{"formula": "MgAg₂SiTe₃S", "sg": "P1", "xc": "TASK", "hole mass (harmonic mean over directions) [m_e]": 0.404}